Computed values

* CoNiCu6 [Cmmm]: DFT-HSE06 total magnetic moment per atom 0.3 μB per atom
* Fe-Pt-Cu compound Fe₃Pt₄Cu [P4/mmm, No. 123]: DFT-HSE06 total magnetic moment per atom 1.4 μB per atom
* Mn-Al compound MnAl [Pm3̄m, No. 221], +1.5% uniaxial deformation along [111]: DFT-r2SCAN total magnetic moment per atom 1.6 μB per atom
* Mn-Fe-Co compound Mn₂Fe₅Co₃ [P2/m, No. 10]: DFT-r2SCAN total magnetic moment per atom 2.4 μB per atom